Calculated properties

## bare Mo(110) vs. amorphous HfO2 with 6.7 F per nm², initial uptake of MoCl5 with no inhibitor, partial pressure of the precursor: 10 Pa
transition-state theory on r²SCAN+rVV10 (no better than guessing on published processes) results
remark: this method missed its lab check on sticking probabilities; first steps on ideal surfaces, not a film's selectivity; one patch of a glass that a learned potential made; the slab has a lower form; this approach missed its lab check on selectivity; uptake on Mo(110) may be too high; uptake on fluorinated HfO2 may be too low
log10 relative uptake rate of Mo(110) with respect to the fluorinated surface of HfO2 at 250 °C: 0.0